Simulation summary

Q: What does ωB97M-V//PBE0-D3(BJ) give for gaseous ReCl (remark: a ground state's spin is unsure)?
A: The energy of the septet relative to the quintet is 12.0 kJ/mol.

Task: estimate the PBE0-D3(BJ) result for gaseous ReF (remark: a ground state's spin is unsure).
Answer: energy of the septet relative to the quintet 1.3 kJ/mol